Calculated properties

Compound; Symmetry; System; Functional; Result; experiment
In₂Se₃ (indium(III) selenide); R3m, #160; -; r2SCAN+rVV10; "D_calc 5.68 g/cm^3; cohesion energy 3.36 eV/atom"; "In2Se3 (hexagonal): density = 5.8 g/cm³ (298 K); In2Se3 (phase not stated): cohesive energy = 3.05 eV per atom (heats of formation)"
Li2MnF4; Cmmm; -; r2SCAN+U; "D_calc 3.11 g/cm^3; E_compound − E_competing phases 129 meV per atom"; -
SrBi₂O₄; R-3m, #166; -; r2SCAN+rVV10; "D_calc 7.08 g/cm^3; E_compound − E_competing phases 72 meV per atom; cohesion energy 4.47 eV/atom"; SrBi2O4 (C2/m): density = 7.392 g/cm³ (from XRD lattice parameters)
MoO₂Cl₂·H₂O; Pmn2₁, #31; -; r2SCAN+rVV10; "D_calc 3.00 g/cm^3; E_compound − E_competing phases -5 meV per atom; cohesion energy 4.18 eV/atom"; -
SrIBr (strontium bromide iodide); Pbcm, #57; -; r2SCAN+rVV10; "D_calc 4.58 g/cm^3; E_compound − E_competing phases 26 meV per atom; cohesion energy 3.81 eV/atom"; -
Sr3Ir4Ge4; I-43m; -; r2SCAN meta-GGA; "D_calc 9.58 g/cm^3; E_compound − E_competing phases -14 meV per atom; cohesion energy 5.20 eV/atom; Fermi-level density of states 0.62 per eV per atom"; -
ruarsite (RuAsS); P2₁/c, #14; -; r2SCAN meta-GGA; "D_calc 7.09 g/cm^3; E_compound − E_competing phases -21 meV per atom; cohesion energy 4.64 eV/atom"; density = 7.08 g/cm³ (arsenopyrite type, 298 K, X-ray density)
Cs₂Cu₂TiSe₄; P4₂/mcm, #132; -; r2SCAN+rVV10; "D_calc 5.20 g/cm^3; E_compound − E_competing phases -61 meV per atom; cohesion energy 3.99 eV/atom"; -
NaBiTi₂O₆ (bismuth sodium titanate); R3, #146; -; r2SCAN meta-GGA; "D_calc 5.99 g/cm^3; E_compound − E_competing phases 12 meV per atom; cohesion energy 5.62 eV/atom"; Na0.5Bi0.5TiO3 (alloy, rhombohedral perovskite, R3c): density = 6.01 g/cm³ (ceramic, X-ray density, powder XRD Rietveld)
RbAlH₄; F-43m, #216; -; r2SCAN meta-GGA; "D_calc 1.44 g/cm^3; E_compound − E_competing phases 112 meV per atom; cohesion energy 2.45 eV/atom"; -
CaBiO₂Cl; I4mm, #107; -; r2SCAN meta-GGA; "D_calc 5.63 g/cm^3; cohesion energy 4.48 eV/atom"; -
PbInNbS₂; Amm2, #38; -; DFT (PBEsol); "D_calc 7.19 g/cm^3; Fermi-level density of states 0.32 per eV per atom"; -
LiNiH₃; Cmmm, #65; -; r2SCAN meta-GGA; "D_calc 3.13 g/cm^3; E_compound − E_competing phases 261 meV per atom; cohesion energy 2.67 eV/atom; Fermi-level density of states 0.18 per eV per atom"; -
CsCl-type PdAl; -; -; r2SCAN meta-GGA; "D_calc 7.81 g/cm^3; cohesion energy 4.74 eV/atom; Fermi-level density of states 0.293 per eV per atom"; density = 7.812 g/cm³ (cubic, phase stable above 1128 K, X-ray)
YBe₃Al₂; Cmmm, #65; -; r2SCAN meta-GGA; "D_calc 3.31 g/cm^3; E_compound − E_competing phases 133 meV per atom; cohesion energy 3.99 eV/atom; Fermi-level density of states 0.42 per eV per atom"; -
HfTiNi; Fmmm, #69; -; r2SCAN meta-GGA; "D_calc 9.74 g/cm^3; E_compound − E_competing phases 70 meV per atom; cohesion energy 5.50 eV/atom; Fermi-level density of states 0.94 per eV per atom"; -
CaNiO2; Fd-3m; -; r2SCAN+U; "D_calc 4.87 g/cm^3; E_compound − E_competing phases 65 meV per atom"; -
Tl₄SrV₂O₈; I4₁/a, #88; -; r2SCAN+rVV10; "D_calc 6.72 g/cm^3; E_compound − E_competing phases 35 meV per atom; cohesion energy 5.03 eV/atom"; -
La₂SnSe₄; C2, #5; ISPIN = 1; r2SCAN+rVV10; "D_calc 6.28 g/cm^3; cohesion energy 5.03 eV/atom"; -
Ba2MoO5; P21/c; -; r2SCAN meta-GGA; "D_calc 4.75 g/cm^3; E_compound − E_competing phases 70 meV per atom; cohesion energy 5.74 eV/atom"; -
PbICl (lead chloride iodide); P4/nmm, #129; -; r2SCAN+rVV10; "D_calc 6.74 g/cm^3; E_compound − E_competing phases 15 meV per atom; cohesion energy 3.05 eV/atom"; -
Rb₂TeO₃ (rubidium tellurite); C2/m, #12; -; r2SCAN+rVV10; "D_calc 4.23 g/cm^3; E_compound − E_competing phases 13 meV per atom; cohesion energy 3.76 eV/atom"; -
double perovskite Ba₂MgUO₆; -; -; r2SCAN meta-GGA; "D_calc 7.12 g/cm^3; E_compound − E_competing phases -18 meV per atom; cohesion energy 6.14 eV/atom"; -
SrCuSbOS₂; P2₁/m, #11; -; r2SCAN+rVV10; "D_calc 5.17 g/cm^3; E_compound − E_competing phases -14 meV per atom; cohesion energy 4.37 eV/atom"; -